First-principles data

With DFT (PBEsol), we obtain for triclinic ordered AgIn$_{0.5}$Al$_{0.5}$SSe [#1] a formation enthalpy of -0.53 eV/atom.
With DFT-LDA, we obtain for monoclinic BaAs$_2$P [#12] a formation enthalpy of -0.65 eV/atom.